Simulation summary

Calculations on Sn₂Ge₅Se₇ (R3̄m) (ε_biax = -1.5% in the (0001) plane) with MACE-MPA-0 (machine-learned potential) yield an average volume per atom of 23.7 Å^3/atom.